{"compound": "non-crystalline Ga-Zn oxide of metal composition Ga:Zn = 1:5", "system": "Zn atom (bonded to 5 O; 3.90 Å from the defect) at an O vacancy (charge 0; the missing O was bonded to 2 Ga and 1 Zn; nearest metals Ga at 1.5 Å, Ga at 1.5 Å, Zn at 2.1 Å, Zn at 3.0 Å and Zn at 3.4 Å)", "method": "HSE06 on r²SCAN geometries", "remark": "such values missed their lab check; a learned potential made the glass; the sign means little, as η is near 1", "⁶⁷Zn NQCC (C_Q) [MHz]": -18.5}
{"compound": "amorphous In-Zn oxide (In:Zn = 1:5)", "system": "Zn atom (bonded to 4 O at 1.96 to 1.99 Å), defect-free, quenched sample 5", "method": "HSE06 on r²SCAN geometries", "remark": "such values missed their lab check; a learned potential made the glass", "⁶⁷Zn NQCC (C_Q) [MHz]": 25.7}
{"compound": "non-crystalline In-Zn oxide of metal composition In:Zn = 1:2", "system": "Zn atom (bonded to 4 O; 3.73 Å from the defect) at interstitial H (charge +1; as a hydroxyl; nearest metals Zn at 2.3 Å, Zn at 2.5 Å, Zn at 2.5 Å, In at 2.6 Å and Zn at 2.7 Å)", "method": "r2SCAN meta-GGA", "remark": "such values missed their lab check; a learned potential made the glass", "⁶⁷Zn NQCC (C_Q) [MHz]": 14.7, "electric-field-gradient (EFG) asymmetry η": 0.64}
{"compound": "amorphous In-Ga-Zn oxide (In:Ga:Zn = 1:2:1)", "system": "Zn atom (bonded to 4 O; 3.93 Å from the defect) at interstitial H (charge -1; as a hydroxyl; nearest metals Ga at 2.5 Å, In at 2.7 Å, In at 3.0 Å, Ga at 3.1 Å and Zn at 3.1 Å)", "method": "LAK on r²SCAN geometries", "remark": "such values missed their lab check; a learned potential made the glass; it may ionize in a larger cell; metals trap two of the electrons, and in HSE06 such forms are almost never as stable as charge +1; the sign means little, as η is near 1", "⁶⁷Zn NQCC (C_Q) [MHz]": -20.0}
{"compound": "non-crystalline Ga-Zn oxide of metal composition Ga:Zn = 1:2", "system": "Zn atom (bonded to 4 O; 3.85 Å from the defect) at an O vacancy with one H 3.9 Å away (charge -1; as H on metal; the missing O was bonded to 4 Zn; the metals nearest to the vacant site are Zn at 1.6 Å, Zn at 1.8 Å, Zn at 1.9 Å, Zn at 2.1 Å and Zn at 2.9 Å)", "method": "r2SCAN meta-GGA", "remark": "such values missed their lab check; a learned potential made the glass; it may ionize in a larger cell; metals trap two of the electrons, and in HSE06 such forms are almost never as stable as charge +1", "⁶⁷Zn NQCC (C_Q) [MHz]": 30.9, "electric-field-gradient (EFG) asymmetry η": 0.70}
{"compound": "a-InGaZnO (In:Ga:Zn = 1:3:6)", "system": "Zn atom (bonded to 5 O; to 4 O without the defect; 2.28 Å from the defect) at an O vacancy (charge +2; the missing O was bonded to 1 In and 3 Zn; nearest metals Zn at 2.2 Å, Zn at 2.2 Å, Zn at 2.3 Å, In at 2.4 Å and Zn at 3.0 Å)", "method": "HSE06 on r²SCAN geometries", "remark": "such values missed their lab check; a learned potential made the glass; includes a lasting rearrangement of the glass", "⁶⁷Zn NQCC (C_Q) [MHz]": 13.3}
{"compound": "a-InGaZnO (In:Ga:Zn = 1:1:2)", "system": "Zn atom (neighbours O at 1.97, 1.99 and 2.00 Å; H at 1.58 Å; nearest metal Zn at 2.91 Å; 1.58 Å from the defect) at an O vacancy holding one H (charge -1; as H on metal; the missing O was bonded to 1 In, 1 Ga and 2 Zn; nearest metals In at 1.7 Å, Zn at 2.1 Å, Zn at 2.2 Å, Ga at 2.6 Å and Ga at 3.5 Å)", "method": "LAK on r²SCAN geometries", "remark": "such values missed their lab check; a learned potential made the glass; metals trap two of the electrons, and in HSE06 such forms are almost never as stable as charge +1", "⁶⁷Zn NQCC (C_Q) [MHz]": -19.0, "electric-field-gradient (EFG) asymmetry η": 0.23}
{"compound": "non-crystalline In-Zn oxide of metal composition In:Zn = 1:1", "system": "Zn atom (bonded to 4 O; 3.62 Å from the defect) at an O vacancy with one H 2.2 Å away (charge -1; as H on metal; the missing O was bonded to 2 In and 1 Zn; the metals nearest to the vacant site are Zn at 1.7 Å, In at 1.7 Å, In at 1.9 Å, Zn at 3.1 Å and Zn at 3.5 Å)", "method": "LAK on r²SCAN geometries", "remark": "such values missed their lab check; a learned potential made the glass; it may ionize in a larger cell; metals trap two of the electrons, and in HSE06 such forms are almost never as stable as charge +1", "⁶⁷Zn NQCC (C_Q) [MHz]": 30.0}
{"compound": "non-crystalline In-Zn oxide of metal composition In:Zn = 2:1", "system": "Zn atom (bonded to 4 O; 2.32 Å from the defect) at interstitial H (charge -1; as H on metal; nearest metals Zn at 2.0 Å, In at 2.0 Å, Zn at 2.0 Å, Zn at 2.3 Å and Zn at 3.1 Å)", "method": "HSE06 on r²SCAN geometries", "remark": "such values missed their lab check; a learned potential made the glass; it may ionize in a larger cell; usually not the lowest form at this charge", "⁶⁷Zn NQCC (C_Q) [MHz]": 34.3}
{"compound": "non-crystalline Ga-Zn oxide of metal composition Ga:Zn = 1:1", "system": "Zn atom (bonded to 4 O; 3.63 Å from the defect) at an O vacancy holding two H (charge 0; as two H on metals; the missing O was bonded to 2 Ga and 1 Zn; nearest metals Ga at 1.7 Å, Ga at 2.9 Å, Ga at 3.1 Å, Zn at 3.6 Å and Ga at 3.7 Å)", "method": "r2SCAN meta-GGA", "remark": "such values missed their lab check; a learned potential made the glass; includes a lasting rearrangement of the glass", "⁶⁷Zn NQCC (C_Q) [MHz]": 23.3, "electric-field-gradient (EFG) asymmetry η": 0.50}
{"compound": "non-crystalline In-Zn oxide of metal composition In:Zn = 1:3", "system": "Zn atom (bonded to 5 O; 3.98 Å from the defect) at an O vacancy with one H 2.2 Å away (charge -1; as H on metal; the missing O was bonded to 1 In and 3 Zn; the metals nearest to the vacant site are Zn at 1.6 Å, In at 1.9 Å, Zn at 2.1 Å, Zn at 2.2 Å and Zn at 3.2 Å)", "method": "LAK on r²SCAN geometries", "remark": "such values missed their lab check; a learned potential made the glass; the structure isn't a minimum in HSE06; it may ionize in a larger cell; metals trap two of the electrons, and in HSE06 such forms are almost never as stable as charge +1", "⁶⁷Zn NQCC (C_Q) [MHz]": 17.7}
{"compound": "a-InGaZnO (In:Ga:Zn = 5:1:6)", "system": "Zn atom (bonded to 4 O; 3.77 Å from the defect) at an O vacancy holding one H (charge +1; as H on metal; the missing O was bonded to 2 In and 2 Zn; nearest metals Zn at 1.7 Å, In at 2.0 Å, In at 2.6 Å, Zn at 2.8 Å and Zn at 3.0 Å)", "method": "LAK on r²SCAN geometries", "remark": "such values missed their lab check; a learned potential made the glass; the sign means little, as η is near 1", "⁶⁷Zn NQCC (C_Q) [MHz]": -12.1}
{"compound": "a-InGaZnO (In:Ga:Zn = 4:2:3)", "system": "Zn atom (bonded to 4 O; 4.00 Å from the defect) at an O vacancy with one H 3.5 Å away (charge -1; as H on metal; the missing O was bonded to 3 In and 1 Zn; the metals nearest to the vacant site are In at 1.9 Å, In at 2.2 Å, In at 2.2 Å, In at 2.4 Å and Zn at 2.9 Å)", "method": "r2SCAN meta-GGA", "remark": "such values missed their lab check; a learned potential made the glass; it may ionize in a larger cell; metals trap two of the electrons, and in HSE06 such forms are almost never as stable as charge +1; the sign means little, as η is near 1", "⁶⁷Zn NQCC (C_Q) [MHz]": -17.8, "electric-field-gradient (EFG) asymmetry η": 0.93}
{"compound": "amorphous InGaZnO4 (cooled at 3 K/ps)", "system": "Zn atom (bonded to 5 O; 2.57 Å from the defect) at interstitial H (charge -1; as a hydroxyl; nearest metals Ga at 2.3 Å, Zn at 2.4 Å, Zn at 2.5 Å, Zn at 2.6 Å and In at 2.6 Å)", "method": "r2SCAN meta-GGA", "remark": "such values missed their lab check; a learned potential made the glass; it may ionize in a larger cell; metals trap two of the electrons, and in HSE06 such forms are almost never as stable as charge +1", "⁶⁷Zn NQCC (C_Q) [MHz]": -9.4, "electric-field-gradient (EFG) asymmetry η": 0.47}
{"compound": "amorphous In-Ga-Zn oxide (In:Ga:Zn = 1:1:4)", "system": "Zn atom (bonded to 4 O; to 5 O without the defect; 2.44 Å from the defect) at an O vacancy with one H 3.6 Å away (charge -1; as H on metal; the missing O was bonded to 2 In and 2 Zn; the metals nearest to the vacant site are In at 1.8 Å, In at 2.1 Å, Zn at 2.3 Å, Zn at 2.4 Å and In at 3.5 Å)", "method": "r2SCAN meta-GGA", "remark": "such values missed their lab check; a learned potential made the glass; it may ionize in a larger cell; metals trap two of the electrons, and in HSE06 such forms are almost never as stable as charge +1", "⁶⁷Zn NQCC (C_Q) [MHz]": 37.2, "electric-field-gradient (EFG) asymmetry η": 0.41}